Simulation summary

crystal, case, functional, remark, result
a-InGaZnO4 at a low density of 4.75 g/cm³, "O atom (bonded to 2 Ga and 1 Zn; 3.53 Å from the defect) at an O vacancy (charge +2; the missing O was bonded to 1 In and 2 Ga; nearest metals In at 2.0 Å, Ga at 2.7 Å, Ga at 3.0 Å, Ga at 3.2 Å and Ga at 3.7 Å)", LAK on r2SCAN geometries, such values missed their lab check; a learned potential made the glass; includes a lasting rearrangement of the glass, quadrupole coupling C_Q of ¹⁷O 3.95 MHz
amorphous indium gallium zinc oxide with an atomic ratio of In:Ga:Zn = 3:1:1, "O atom (bonded to 2 In and 2 Zn; 3.32 Å from the defect) at an O vacancy (charge +2; the missing O was bonded to 4 In; nearest metals In at 2.3 Å, In at 2.4 Å, In at 2.5 Å, In at 2.6 Å and In at 3.6 Å)", r2SCAN, such values missed their lab check; a learned potential made the glass, quadrupole coupling C_Q of ¹⁷O -3.51 MHz; field-gradient asymmetry η 0.29
amorphous In-Ga-Zn oxide (In:Ga:Zn = 4:2:3), "O atom (bonded to 3 In and 1 Ga; 3.91 Å from the defect) at interstitial H (charge -1; as H on metal; nearest metals Zn at 1.7 Å, Zn at 1.8 Å, In at 2.4 Å, In at 3.2 Å and Ga at 3.2 Å)", r2SCAN, "such values missed their lab check; a learned potential made the glass; usually not the lowest form at this charge; includes a lasting rearrangement of the glass; the sign means little, as η is near 1", quadrupole coupling C_Q of ¹⁷O 1.56 MHz; field-gradient asymmetry η 0.93
amorphous In-Ga-Zn oxide (In:Ga:Zn = 2:2:1), "O atom (bonded to 2 In and 1 Ga at 1.83 to 2.22 Å), defect-free, quenched sample 3", r2SCAN, such values missed their lab check; a learned potential made the glass, quadrupole coupling C_Q of ¹⁷O 3.86 MHz; field-gradient asymmetry η 0.42
amorphous indium gallium zinc oxide with an atomic ratio of In:Ga:Zn = 3:2:1, "O atom (bonded to 2 In and 1 Ga at 1.94 to 2.07 Å), defect-free quenched configuration #2", r2SCAN, such values missed their lab check; a learned potential made the glass, quadrupole coupling C_Q of ¹⁷O 5.86 MHz; field-gradient asymmetry η 0.18
amorphous indium gallium zinc oxide with an atomic ratio of In:Ga:Zn = 1:3:2, "O atom (bonded to 2 Ga and 1 Zn; 3.81 Å from the defect) at an O vacancy holding one H (charge -1; as H on metal; the missing O was bonded to 2 In and 1 Ga; nearest metals Ga at 1.8 Å, In at 1.8 Å, In at 2.0 Å, Ga at 3.2 Å and Ga at 3.2 Å)", HSE06 on r2SCAN geometries, "such values missed their lab check; a learned potential made the glass; it may ionize in a larger cell; metals trap two of the electrons, and in HSE06 such forms are almost never as stable as charge +1", quadrupole coupling C_Q of ¹⁷O 5.52 MHz
amorphous In-Ga-Zn oxide (In:Ga:Zn = 1:1:2), "O atom (bonded to 3 In at 2.04 to 2.09 Å), defect-free, quenched sample 5", LAK on r2SCAN geometries, such values missed their lab check; a learned potential made the glass, quadrupole coupling C_Q of ¹⁷O 5.65 MHz
amorphous indium gallium zinc oxide with an atomic ratio of In:Ga:Zn = 2:1:1, "O atom (bonded to 2 In, 1 Ga and 1 Zn; 2.95 Å from the defect) at interstitial H (charge -1; as H on metal; nearest metals Ga at 1.6 Å, Zn at 2.4 Å, In at 2.7 Å, In at 3.3 Å and In at 3.3 Å)", LAK on r2SCAN geometries, "such values missed their lab check; a learned potential made the glass; usually not the lowest form at this charge; the sign means little, as η is near 1", quadrupole coupling C_Q of ¹⁷O -2.84 MHz
amorphous indium gallium zinc oxide with an atomic ratio of In:Ga:Zn = 10:1:1, "O atom (bonded to 4 In; 3.23 Å from the defect) at an O vacancy (charge 0; the missing O was bonded to 3 In; nearest metals In at 1.9 Å, In at 2.0 Å, In at 2.3 Å, In at 3.5 Å and In at 3.8 Å)", HSE06 on r2SCAN geometries, such values missed their lab check; a learned potential made the glass; it may ionize in a larger cell, quadrupole coupling C_Q of ¹⁷O 1.91 MHz
amorphous Ga-Zn oxide (Ga:Zn = 2:1), "O atom (bonded to 2 Ga and 2 Zn; 3.19 Å from the defect) at an O vacancy (charge +2; the missing O was bonded to 1 Ga and 2 Zn; nearest metals Ga at 1.9 Å, Zn at 2.9 Å, Ga at 2.9 Å, Zn at 3.0 Å and Zn at 3.1 Å)", LAK on r2SCAN geometries, such values missed their lab check; a learned potential made the glass, quadrupole coupling C_Q of ¹⁷O -2.59 MHz
amorphous In-Zn oxide (In:Zn = 1:5), "O atom (bonded to 1 In and 3 Zn; 3.06 Å from the defect) at interstitial H (charge +1; as a hydroxyl; nearest metals Zn at 2.4 Å, Zn at 2.4 Å, Zn at 2.6 Å, Zn at 2.7 Å and Zn at 2.7 Å)", LAK on r2SCAN geometries, such values missed their lab check; a learned potential made the glass, quadrupole coupling C_Q of ¹⁷O 1.70 MHz
non-crystalline In-Ga oxide of metal composition In:Ga = 1:2, "O atom (bonded to 1 In and 3 Ga; to 1 In and 2 Ga without the defect; 2.92 Å from the defect) at an O vacancy holding one H (charge +1; as H on metal; the missing O was bonded to 2 In and 2 Ga; nearest metals Ga at 1.8 Å, Ga at 2.2 Å, In at 2.3 Å, In at 2.7 Å and Ga at 3.5 Å)", r2SCAN, "such values missed their lab check; a learned potential made the glass; includes a lasting rearrangement of the glass; the sign means little, as η is near 1", quadrupole coupling C_Q of ¹⁷O -3.21 MHz; field-gradient asymmetry η 1
amorphous indium gallium zinc oxide with an atomic ratio of In:Ga:Zn = 4:1:1, "O atom (bonded to 2 In and 1 Ga at 1.95 to 2.21 Å), defect-free quenched configuration #1", r2SCAN with semicore states, "such values missed their lab check; a learned potential made the glass; the sign means little, as η is near 1", quadrupole coupling C_Q of ¹⁷O -3.45 MHz
amorphous form of In2O3, "O atom (bonded to 3 In; to 4 In without the defect; 3.60 Å from the defect) at interstitial H (charge -1; as H on metal; nearest metals In at 1.8 Å, In at 2.2 Å, In at 2.8 Å, In at 3.4 Å and In at 3.5 Å)", r2SCAN, "such values missed their lab check; a learned potential made the glass; usually not the lowest form at this charge; the sign means little, as η is near 1", quadrupole coupling C_Q of ¹⁷O 3.58 MHz; field-gradient asymmetry η 0.93
amorphous indium gallium zinc oxide with an atomic ratio of In:Ga:Zn = 3:1:2, "O atom (bonded to 1 In, 1 Ga and 1 Zn at 1.80 to 2.05 Å), defect-free quenched configuration #5", r2SCAN with semicore states, such values missed their lab check; a learned potential made the glass, quadrupole coupling C_Q of ¹⁷O 5.39 MHz
amorphous In-Ga oxide (In:Ga = 3:1), "O atom (neighbours Ga at 1.85 Å (which has 4 O), In at 2.17 Å (5 O), In at 2.23 Å (6 O), In at 2.56 Å (6 O); 2.81 Å from the defect) at interstitial H (charge -1; as H on metal; nearest metals In at 1.9 Å, In at 2.0 Å, Ga at 2.8 Å, Ga at 3.2 Å and In at 3.4 Å)", LAK on r2SCAN geometries, such values missed their lab check; a learned potential made the glass; usually not the lowest form at this charge, quadrupole coupling C_Q of ¹⁷O -2.87 MHz; field-gradient asymmetry η 0.34
non-crystalline In-Zn oxide of metal composition In:Zn = 2:1, "O atom (bonded to 3 In and 1 Zn; 2.77 Å from the defect) at interstitial H (charge -1; as a hydroxyl; nearest metals Zn at 2.3 Å, Zn at 2.5 Å, In at 2.7 Å, In at 2.9 Å and In at 2.9 Å)", HSE06 on r2SCAN geometries, "such values missed their lab check; a learned potential made the glass; it may ionize in a larger cell; metals trap two of the electrons, and in HSE06 such forms are almost never as stable as charge +1; includes a lasting rearrangement of the glass", quadrupole coupling C_Q of ¹⁷O 0.40 MHz
amorphous indium gallium zinc oxide with an atomic ratio of In:Ga:Zn = 1:4:1, "O atom (bonded to 1 In and 2 Ga; 3.64 Å from the defect) at interstitial H (charge -1; as H on metal; nearest metals Zn at 1.6 Å, Ga at 1.8 Å, Ga at 2.7 Å, Ga at 3.4 Å and Ga at 3.4 Å)", LAK on r2SCAN geometries, such values missed their lab check; a learned potential made the glass; usually not the lowest form at this charge, quadrupole coupling C_Q of ¹⁷O 4.90 MHz
non-crystalline Ga-Zn oxide of metal composition Ga:Zn = 1:1, "O atom (bonded to 1 Ga and 2 Zn; 3.11 Å from the defect) at an O vacancy holding one H (charge -1; as H on metal; the missing O was bonded to 2 Ga and 2 Zn; nearest metals Ga at 1.3 Å, Zn at 1.8 Å, Zn at 2.1 Å, Zn at 3.2 Å and Zn at 3.4 Å)", LAK on r2SCAN geometries, "such values missed their lab check; a learned potential made the glass; metals trap two of the electrons, and in HSE06 such forms are almost never as stable as charge +1", quadrupole coupling C_Q of ¹⁷O 4.41 MHz
amorphous indium gallium zinc oxide with an atomic ratio of In:Ga:Zn = 2:1:3, "O atom (bonded to 1 In, 1 Ga and 1 Zn; 2.92 Å from the defect) at an O vacancy (charge 0; the missing O was bonded to 2 In, 1 Ga and 1 Zn; nearest metals In at 1.9 Å, In at 2.2 Å, Ga at 2.4 Å, Zn at 3.0 Å and Zn at 3.4 Å)", HSE06 on r2SCAN geometries, such values missed their lab check; a learned potential made the glass; includes a lasting rearrangement of the glass, quadrupole coupling C_Q of ¹⁷O 4.70 MHz
non-crystalline In-Ga oxide of metal composition In:Ga = 2:1, "O atom (bonded to 4 In; 3.69 Å from the defect) at interstitial H (charge -1; as H on metal; nearest metals In at 1.9 Å, In at 2.0 Å, In at 2.4 Å, Ga at 2.7 Å and Ga at 3.2 Å)", LAK on r2SCAN geometries, such values missed their lab check; a learned potential made the glass; usually not the lowest form at this charge, quadrupole coupling C_Q of ¹⁷O -2.16 MHz
non-crystalline In-Ga oxide of metal composition In:Ga = 1:5, "O atom (bonded to 3 Ga at 1.86 to 1.89 Å), defect-free quenched configuration #1", HSE06 on r2SCAN geometries, such values missed their lab check; a learned potential made the glass, quadrupole coupling C_Q of ¹⁷O 5.15 MHz